Simulation summary

optB88-vdW//rev-vdW-DF2 gives the reaction Cu(dmap)* → Cu* + dmap* on Al/Cu-terminated η2-CuAl(001) (axes b < c < a) (dmap: 1-dimethylamino-2-propoxide) (remark: this method puts whole depositions too far uphill) a ΔEr (each adsorbed species calculated separately) of -0.05 eV.

r2SCAN on r2SCAN+rVV10 geometries gives the reaction Si-O + NH3 → Si-NH2 + H-O of one molecule with one Si-O bond in glassy ZrSiO4 (single reaction site chosen for low E_product, 1.68 Å bond, first shell of attacked Si: 4 O, of leaving O: 1 Si and 2 Zr, θ at O = 101° and 129° relative to the bond) (remark: the same calculation in r2SCAN+rVV10 missed its lab check on reaction energies; a learned potential made the glass; other bonds change too; the search is unsure in glasses with a metal) a reaction energy ΔE referenced to the isolated molecule and the bare glass, negative if favorable of -0.76 eV.

RPBE//rev-vdW-DF2 predicts that the surface dissociation step CH2CC* + * → CHCC* + H* on Al/Ru-terminated RuAl(110) (remark: not checked against measurements) has a ΔEr (each adsorbed species calculated separately) of -0.06 eV.

r2SCAN+rVV10 gives the reaction Si-N + CH3OH → Si-OCH3 + H-N of one molecule with one Si-N bond in a-SiBCN (8 at.% H, Si28B24N54C8H10 supercell) (representative scissile bond of 1.75 Å, attacked Si center 4-fold coordinated by N, departing N 3-fold by Si, angled 99° and 125° from that bond) (remark: this method missed its lab check on reaction energies; the glass is a bond-switching model; other bonds change too; this glass's gap and easiest reactions may be those of defects; the attacked bond doesn't fully break) a reaction energy ΔE referenced to the isolated molecule and the bare glass, negative if favorable of 2.71 eV.